First-principles data

With r2SCAN meta-GGA, we obtain for monoclinic C11H6O10 (space group P21/c, no. 14) a magnetization M of 0.00 Bohr magnetons per atom.
With HSE (33% exact exchange) defect energies in mass action, we obtain for arsenic-doped CdTe containing 50 mol% ZnTe, with a dopant concentration of 10^18.2 cm⁻³, grown at 700 °C and anion share 0.1 a log₁₀(p/cm⁻³) of 17.90, a log10 of the compensating charge density in cm⁻³ of 17.01 and a supersaturation (μ − μ_sat) of -0.213 eV.
With the study of doping limits (r²SCAN+rVV10, against HSE06's band edges), we obtain for SrSc2Se4 (space group Cmcm) an EF − EV at the p-type doping limit of -0.27 eV and an EC − EF at the n-type doping limit of -0.75 eV.
With LDA, we obtain for Pb in the Cu matrix at 400 °C a binding energy of the vacancy–solute complex of 0.652 eV, a solute–vacancy exchange barrier of 0.209 eV, a ΔV_rel(solute) of 13.6 Å3 and a base-10 logarithm of the solute diffusivity D in cm²/s of -13.73.